Formula & Space group & System & Method & Remark & Result & experimental value \\
\hline
orthorhombic FeSi2 & - & - & hybrid DFT (HSE06) & - & formation enthalpy -0.08 eV per atom & formation enthalpy -19.4 kcal/mol, or -0.28 eV/atom (β-lebeauite, 298 K) \\
Au5Ag4Ge & P4/mmm & - & PBEsol+D3(BJ) & - & theoretical band-gap energy 0.00 eV & - \\
YSc2O4 & Cmcm, no. 63 & neutral missing O atom (next to 4 Sc), supercell of 42 atoms & HSEsol & - & N(E) within ~0.4 eV of EF 0.151 states/eV per atom & - \\
wurtzite GaAs & P63mc & W substituting for Ga, 1 in 24 & DFT (r2SCAN) & - & a 3.998 angstrom; cell parameter along the c axis 6.597 angstrom; mean dopant–neighbour distance over the 4 closest atoms 2.444 angstrom; volumetric strain based on volume per atom 0.448 % & - \\
PdAg5Sn2 & P3m1, no. 156 & - & DFT (PBEsol) & - & N(E) within ~0.4 eV of EF 0.338 states/eV per atom & - \\
NaBeP & P4/nmm, no. 129 & - & DFT (PBEsol) & - & V/N 15.6 Å3/atom & - \\
ordered Hf0.4Zr0.4Ti0.2N & I4mm, no. 107 & neutral missing Hf atom (site 1 of 2), supercell of 50 atoms & DFT (r2SCAN) & - & N(E) within ~0.4 eV of EF 0.324 states/eV per atom & - \\
Nb4WMo3 & P4/mmm & Cr substituting for Mo (site 1 of 2), 1 in 12 & DFT (r2SCAN) & - & energy of substitution 0.81 eV & - \\
D022 VAl3 & - & substitutional Sc impurity at the vanadium site, sublattice concentration 1/9 & SevenNet-0 (machine-learned potential) & - & energy of substitution -0.74 eV & - \\
LaIr2In2 & I4/mmm & (100) surface, 8.6 Å film & r2SCAN+SOC & - & work function φ 4.01 eV & - \\
CdHgZnSe3 & P1 & neutral Zn vacancy (site 1 of 2), 24-atom cell & DFT (PBEsol) & doubtful & cell spin magnetic moment 0.443 μ_B; maximum local spin moment 0.047 μ_B & - \\
BaSr2MgSi2O8 & P-3m1, no. 164 & substitutional Cl impurity at the O site (6-fold site), sublattice concentration 1/24 & PBEsol+D3(BJ) & - & cell spin magnetic moment 1 μ_B; maximum local spin moment 0.450 μ_B & - \\
Sc2TaCo3 & P4/mmm & - & MACE-MPA-0 (machine-learned potential) & - & V/N 15.0 Å3/atom & - \\
ordered ZrSi0.5Ge0.5O4 & I-4m2, no. 119 & - & DFT (PBEsol) & - & compression modulus 214 GPa & - \\
Ta2AuAl & P4/mmm, no. 123 & - & DFT (r2SCAN) & - & a 2.864 angstrom; cell parameter along the c axis 8.202 angstrom & - \\
CaPb2SnTe4 & P2/m, no. 10 & neutral missing Te atom (next to 1 Ca, 3 Pb and 2 Sn), pure-element reservoirs, 32-atom supercell & DFT (r2SCAN) & - & formation enthalpy 2.45 eV & - \\